First-principles data

| Formula | Space group | Case | Theory | Remark | Result |
|---|---|---|---|---|---|
| amorphous oxide of In and Ga in the atomic ratio 1:1 | - | O atom (neighbours Ga at 1.90 Å (which has 4 O), Ga at 1.97 Å (3 O), In at 2.13 Å (5 O), In at 2.24 Å (4 O); 3.14 Å from the defect) at an O vacancy holding one H (charge -1; as H on metal; the missing O was bonded to 1 In and 2 Ga; nearest metals Ga at 2.0 Å, Ga at 2.2 Å, In at 2.3 Å, In at 2.8 Å and In at 3.5 Å) | r²SCAN ΔSCF | not checked against measurements; a learned potential made the glass; metals trap two of the electrons, and in HSE06 such forms are almost never as stable as charge +1; includes a lasting rearrangement of the glass; without the cell's charged background, about 0.2 eV higher per unit of positive charge | ΔE_B(O 1s) with respect to the pristine-film O average 0.88 eV |
| surface reaction CH3CH(CH3)NCCH3(a) → CH3CH(CH3)NCCH2(a) + H(a) over NiSi(010) | - | - | non-spin-polarized r²SCAN+rVV10//rev-vdW-DF2 in VASP | the same calculation in rev-vdW-DF2 missed its lab check; these minima needn't be the lowest | ΔE‡_fwd relative to the local minimum adjoining the TS on the reactant side 0.913 eV; reverse E_a from the product-side minimum next to the TS 0.343 eV |
| α-quartz GeO2 | P3121, No. 152 | P(Ge)-v(O) associate, charge -1, C1 symmetry, local vibrational mode: the 2nd highest of 7, mainly a stretch of O-P | DFT (r2SCAN) | - | normalized kinetic energy distribution (KED) weight in the mode for a neighboring O atom 1.55 Å away from the defect's P 0.65; fraction of the mode's kinetic energy localized on the defect's P atom 0.19; normalized kinetic energy distribution (KED) weight in the mode for a neighboring O atom 1.48 Å away from the defect's P 0.04 |
| gaseous Ti(NMe2)3(OSiH3) | - | name: tris(dimethylamido)(siloxo)titanium | r²SCAN-D4//ωB97X-D3(BJ) | not checked against measurements | IE_v 7.32 eV; adiabatic IP 6.77 eV; adiabatic electron affinity 0.20 eV; anion vertical electron detachment energy (VEDE) 0.81 eV |
| AlP (F-43m) with S replacing 3.12% of the P atoms (7.6×10²⁰ cm⁻³) | - | periodic array of neutral dopants, at the undoped r2SCAN lattice, no spin-orbit coupling | TASK on r²SCAN geometries | not checked against measurements | Fermi energy referenced to the CBM (RBA, dopant-free host, same electron density) 0.370 eV; Fermi-level density of states N(E_F) for the same number of electrons in rigid host bands 3.5e+21 per eV per cm³ |
| hexagonal La2O3 | P-3m1 | Hf on La's site next to a vacancy of O, charge -3, spin 1, on the O site with 4 La at a mean 2.39 Å, about Cs symmetry, nucleus: O with 1 Hf at 2.04 Å and 3 La at 2.43 to 2.61 Å, 2.61 Å from the atom with the most spin | r²SCAN on HSE06 geometries | the ground state is unsure; in a test radical the isotropic part was over 25% off the all-electron value | ¹⁷O A_iso -4.93 MHz; uniaxial hyperfine constant b of the oxygen-17 nucleus (A∥ = a + 2b) -1.94 MHz |
| one additional Cl atom incorporated in an amorphous Ir45Ta55 matrix | - | in one cell, at the highest saddle of the easiest endless path, with nearby atoms Ir 2.27, Ta 2.31, Ta 2.34, Ta 2.40, Ta 2.49, Ta 2.90 Å away | DFT (r2SCAN) | a learned potential made the glass; no mode is imaginary here, as the unstable one also moves the host | lowest of the three Cl vibrational frequencies with host atoms fixed 236 cm^-1; partial-Hessian vibrational frequency (only the Cl atom displaced, middle of three modes) 365 cm^-1; vibrational frequency ν_max of Cl (highest of 3 modes, fixed host) 420 cm^-1 |
| HfZrO4 | Pc, No. 7 | Sc(Hf)-H(i) associate, polar orthorhombic phase, Hf and Zr in alternate (001) planes, charge -1, spin 1/2, about C1 symmetry, nucleus: Zr with 7 O at 2.04 to 2.29 Å, 3.55 Å from the atom with the most spin | PBEsol on HSE06 geometries | this charge is never the stable one | spin density integrated over the atom's Voronoi cell 0.010 electrons |
| reaction Ru(C6H6)(chd)(g) + 3 [AlH(CH3)2]2(g) → RuAl6(s) + 2 C6H6(g) + H2(g) + 6 CH3(g) + 6 CH4(g) | - | chd: 1,3-cyclohexadiene | ωB97M(2) with measured sublimation enthalpies and rev-vdW-DF2's formation energy of the solid | the same calculation in ωB97M-V missed its lab check | enthalpy of reaction at 298 K 6.37 eV |
| clean In0.5Ga0.5As(110) | - | surface In atom (bonded to 3 As, and to O of the adsorbate; 0.5 Å below the adsorbate-free surface's top heavy atom) beside intact adsorbed O2, coverage 0.69 per nm² | PBEsol ΔSCF on r²SCAN+rVV10 geometries | its lab check passed, but had no case like this; the alloy is an ordered stand-in; its calibration, in a metal, may not carry over; a bond of the surface opens | In 3d5/2 core-level binding energy (CLBE, from the surface's pre-adsorption vacuum level, aligned to one measured peak) 449.14 eV |
| ferroelectric orthorhombic HfO2 (space group Pca21) with 6.25% of the anion sites occupied by S | - | stress-free, Hf32O60S4 cell, single domain, axis 1 the long one and 3 along the polarization as counted from fluorite | DFT-LDA | not checked against measurements | elastic stiffness constant C11 390 GPa; elastic stiffness constant C22 353 GPa; elastic stiffness constant C33 343 GPa; elastic stiffness constant C23 135 GPa; elastic stiffness constant C13 126 GPa; elastic stiffness constant C12 192 GPa |
| wurtzite AlN | P63mc, No. 186 | Cr(Al) center, net spin 4 μB at charge -1 and 5 μB at charge -2 | DFT (r2SCAN) | such values missed their lab check | 0 K emission peak width (FWHM) for capture of a VBM hole by the -2 charge state 0.50 eV |
| α-cristobalite SiO2(101) surface with a single-silanol density of 4.9 nm⁻² | - | reaction O-SiH(NMe2)2* + O3 → O-SiH(NMe2)(NMeCH2-OOOH)* (oxidant's insertion; following O-H* + SiH(NMe2)3 → O-SiH(NMe2)2* + HNMe2; the grafted Si is bonded to one O of the surface), 1.63 nm² cell | r²SCAN+rVV10 | not checked against measurements; a higher saddle may lie on the way; one determinant describes ozone poorly; the saddle covers only a later part of the step; the saddle covers only part of the step; the saddle may be that of another motion | ΔE‡_rev 0.86 eV |
| oxygen atom on iridium (211) at a MeCp precoverage of 1.6 per nm² | - | 1.82 nm² cell | RPBE//rev-vdW-DF2 | the same calculation in rev-vdW-DF2 missed its lab check on clean surfaces | reaction energy of formation from gaseous H2O and gaseous H2 0.08 eV |
| Si(OEt)4 adsorbed on fluorinated bixbyite Y2O3(111), with 3.1 bridging F per nm² | - | coverage 0.52 per nm², intact | r²SCAN+rVV10 | not checked against measurements | binding energy to the surface (negative if bound) -2.61 eV |
| amorphous oxide of In and Zn in the atomic ratio 2:1 | - | O atom (bonded to 2 In and 2 Zn; 3.80 Å from the defect) at interstitial H (charge -1; as H on metal; nearest metals In at 1.8 Å, In at 1.9 Å, Zn at 2.9 Å, In at 3.0 Å and In at 3.2 Å) | HSE06 on r²SCAN geometries | such values missed their lab check; a learned potential made the glass; usually not the lowest form at this charge | ¹⁷O NMR quadrupolar coupling parameter C_Q -2.50 MHz |